First-principles data

With r²SCAN+D3(BJ), we obtain for Br4Cl3I (space group Imm2) a bulk modulus B_0 of 11 GPa. Calculations on neutral N at an interstitial site in Ag2Al5 (space group I4/mmm) (35-atom simulation cell, Ag-rich chemical potentials) with r2SCAN meta-GGA yield a defect formation enthalpy ΔH_f of -1.10 eV.